Calculated properties

Compound & Symmetry & Case & Theory & Remark & Result \\
\hline
zinc-blende boron phosphide & - & -2% uniaxial strain parallel to [110] & GGA-PBEsol & - & energy difference ΔE with respect to the unstrained lattice 5.820 meV per atom; longitudinal stress in uniaxial tension (+) or compression (−) -8.082 GPa \\
ordered In$_{0.25}$Al$_{0.75}$Sb & No. 121 & +1% isotropic strain within the (100) plane & GGA-PBEsol & - & energy difference ΔE with respect to the unstrained lattice 1.383 meV per atom; mean in-plane stress (negative in compression) 0.721 GPa \\
TlAuI2 & C2/m & +0.5% uniaxial strain along [001] & GGA-PBEsol & - & energy difference ΔE with respect to the unstrained lattice 0.033 meV per atom; longitudinal stress in uniaxial tension (+) or compression (−) 0.058 GPa \\
silicon carbide & No. 12 & -2.4% uniaxial strain parallel to [100] & GGA-PBEsol & - & energy difference ΔE with respect to the unstrained lattice 7.982 meV per atom; longitudinal stress in uniaxial tension (+) or compression (−) -9.875 GPa \\
SrSbBiO6 & P312 & +3% uniaxial strain along [11-20], other dimensions held & GGA-PBEsol & - & energy difference ΔE with respect to the unstrained lattice 8.063 meV per atom; longitudinal stress in uniaxial tension (+) or compression (−) 5.556 GPa \\
zinc-blende ZnTe & - & +1.5% shear, axes [001] and [110] & bond-order (force field) & - & energy difference ΔE with respect to the unstrained lattice 0.508 meV per atom; stress in shear 0.396 GPa \\
Be4SO3 & Amm2 & +2% biaxial strain in the (001) plane, other dimensions held & SevenNet-0 (machine-learned potential) & - & energy difference ΔE with respect to the unstrained lattice 8.506 meV per atom; mean in-plane stress (negative in compression) 7.288 GPa \\
spinel MgTi$_{2}$O$_{4}$ & - & +1% uniaxial strain parallel to [001] & PET-MAD-S 1.6 (machine-learned potential) & - & energy difference ΔE with respect to the unstrained lattice 0.394 meV per atom; longitudinal stress in uniaxial tension (+) or compression (−) 1.242 GPa \\
V2MoCr & F-43m & +1.5% biaxial strain in the (001) plane & PET-OMat-S (machine-learned potential) & - & energy difference ΔE with respect to the unstrained lattice 6.270 meV per atom; mean in-plane stress (negative in compression) 4.927 GPa \\
RuAl$_{2}$ & No. 139 & uniaxially strained by +2.25% along [001], zero transverse strain & PET-OMAD-S (machine-learned potential) & - & energy difference ΔE with respect to the unstrained lattice 5.123 meV per atom; longitudinal stress in uniaxial tension (+) or compression (−) 5.170 GPa \\
Al$_{3}$B$_{3}$As$_{4}$Sb$_{2}$ & No. 156 & -0.75% isotropic strain within the (0001) plane & SevenNet-l3i5+D3(BJ) (machine-learned potential) & - & energy difference ΔE with respect to the unstrained lattice 0.777 meV per atom; mean in-plane stress (negative in compression) -0.863 GPa \\
RbNaCdF$_{6}$ & No. 149 & +3% shear, axes [11-20] and [0001] & CHGNet 0.3.0 (machine-learned potential) & - & energy difference ΔE with respect to the unstrained lattice 0.398 meV per atom; stress in shear 0.226 GPa \\
chalcopyrite magnesium silicon phosphide & - & +0.75% shear, axes [100] and [001] & GGA-PBEsol & - & energy difference ΔE with respect to the unstrained lattice 0.180 meV per atom; stress in shear 0.372 GPa \\
Al5Sb3As2 & Cm & +2.25% biaxial strain in the (001) plane, other dimensions held & BEEF-vdW & - & energy difference ΔE with respect to the unstrained lattice 10.66 meV per atom; mean in-plane stress (negative in compression) 2.631 GPa \\
Cd$_{2}$HgSe$_{3}$ & No. 9 & +1.5% isotropic strain within the (001) plane & MACE-MPA-0 (machine-learned potential) & - & energy difference ΔE with respect to the unstrained lattice 2.948 meV per atom; mean in-plane stress (negative in compression) 1.024 GPa \\
h-BN & P63/mmc & +1.5% uniaxial strain along [1-100], other dimensions held & GFN1-xTB (tight binding) & - & energy difference ΔE with respect to the unstrained lattice 5.303 meV per atom; longitudinal stress in uniaxial tension (+) or compression (−) 11.98 GPa \\
Mg$_{2}$Al$_{2}$Te$_{4}$Se & No. 164 & +1% uniaxial strain parallel to [1-100] & vdW-DF & - & energy difference ΔE with respect to the unstrained lattice 0.607 meV per atom; longitudinal stress in uniaxial tension (+) or compression (−) 0.611 GPa \\
SrLa$_{2}$Hg$_{3}$ & No. 123 & +3% shear, axes [100] and [001] & PET-MAD-S 1.6 (machine-learned potential) & - & energy difference ΔE with respect to the unstrained lattice 1.997 meV per atom; stress in shear 0.681 GPa \\
MgB$_{2}$GeN$_{4}$ & No. 121 & +2.4% uniaxial strain parallel to [100] & rev-vdW-DF2 & - & energy difference ΔE with respect to the unstrained lattice 3.529 meV per atom; longitudinal stress in uniaxial tension (+) or compression (−) 5.836 GPa \\
magnesium sesquicarbide & No. 12 & +3.6% uniaxial strain parallel to [001] & GGA-PBEsol & - & energy difference ΔE with respect to the unstrained lattice 3.253 meV per atom; longitudinal stress in uniaxial tension (+) or compression (−) 2.833 GPa \\
4H-tin disulfide & No. 186 & +4.5% (0001) biaxial strain, out-of-plane dimension fixed & rev-vdW-DF2 & - & energy difference ΔE with respect to the unstrained lattice 38.69 meV per atom; mean in-plane stress (negative in compression) 5.557 GPa \\
BaAlGaSe4 & Ama2 & -1.5% uniaxial strain along [001] & r²SCAN & - & energy difference ΔE with respect to the unstrained lattice 1.523 meV per atom; longitudinal stress in uniaxial tension (+) or compression (−) -1.101 GPa \\
BaAu$_{2}$P$_{4}$ & No. 70 & +2% (010) biaxial strain, out-of-plane dimension fixed & N12 & - & energy difference ΔE with respect to the unstrained lattice 4.907 meV per atom; mean in-plane stress (negative in compression) 1.856 GPa \\
2H-MoTe2 & P63/mmc & -1% uniaxial strain along [11-20] & r²SCAN+rVV10 & - & energy difference ΔE with respect to the unstrained lattice 1.048 meV per atom; longitudinal stress in uniaxial tension (+) or compression (−) -1.225 GPa \\
HfMoSi$_{2}$C$_{4}$ & No. 156 & +1% isotropic strain within the (0001) plane & SevenNet-l3i5 (machine-learned potential) & - & energy difference ΔE with respect to the unstrained lattice 3.020 meV per atom; mean in-plane stress (negative in compression) 3.758 GPa \\
ordered Hg$_{0.75}$Zn$_{0.25}$Se$_{0.25}$Te$_{0.75}$ & No. 25 & +0.8% isotropic strain within the (001) plane & GAM & - & energy difference ΔE with respect to the unstrained lattice 0.370 meV per atom; mean in-plane stress (negative in compression) 0.279 GPa \\
SrCu$_{2}$O$_{2}$ & No. 141 & -2% uniaxial strain parallel to [001] & PET-OMAD-S (machine-learned potential) & - & energy difference ΔE with respect to the unstrained lattice 2.509 meV per atom; longitudinal stress in uniaxial tension (+) or compression (−) -2.873 GPa \\
cubic aluminum antimonide & - & +2% uniaxial strain parallel to [110] & r²SCAN & - & energy difference ΔE with respect to the unstrained lattice 3.045 meV per atom; longitudinal stress in uniaxial tension (+) or compression (−) 1.633 GPa \\
SrO2 & Immm & -1% uniaxial strain along [100] & MACE-MPA-0+D3(BJ) (machine-learned potential) & - & energy difference ΔE with respect to the unstrained lattice 0.452 meV per atom; longitudinal stress in uniaxial tension (+) or compression (−) -0.951 GPa \\
ordered Hg$_{0.75}$Zn$_{0.25}$Te & No. 6 & -3.6% uniaxial strain parallel to [100] & PET-MAD-S 1.6+D3(BJ) (machine-learned potential) & - & energy difference ΔE with respect to the unstrained lattice 8.682 meV per atom; longitudinal stress in uniaxial tension (+) or compression (−) -2.315 GPa \\
trirutile zinc tantalate & - & +3% uniaxial strain parallel to [001] & MACE-MPA-0 (machine-learned potential) & - & energy difference ΔE with respect to the unstrained lattice 8.753 meV per atom; longitudinal stress in uniaxial tension (+) or compression (−) 7.760 GPa \\
NiAuPb2 & P-3m1 & -2.4% biaxial strain in the (10-10) plane & HSE & doubtful & energy difference ΔE with respect to the unstrained lattice 5.107 meV per atom \\